Simulation summary

## triclinic Gd$_2$LuYSi$_2$O$_{10}$ (space group P-1), site: Gd1
r2SCAN+U ΔSCF results
ΔE$_{Stokes}$(Ce³⁺): 0.70 eV

## Cs2LuYSi2S8 (space group P21)
PBEsol ΔSCF results
ΔE$_{Stokes}$(Ce³⁺): 0.32 eV

## Ca3(BO3)2 (space group R-3c)
r2SCAN+U ΔSCF results
ΔE$_{Stokes}$(Ce³⁺): 0.30 eV

## Cs2CaH2F2 (space group I4/mmm)
PBEsol ΔSCF results
ΔE$_{Stokes}$(Ce³⁺): 0.24 eV